First-principles data

Compound & Space group & Method & Bulk modulus K [GPa] \\
\hline
CaMgBe4P4 & P2/m & r2SCAN & 89 \\
cobalt oxyfluoride & No. 11 & r²SCAN+U+rVV10 & 70 \\
Zr7Mn2Ru2AlO2 & Imm2 & r2SCAN & 142 \\
TaFeB & No. 62 & r2SCAN & 271 \\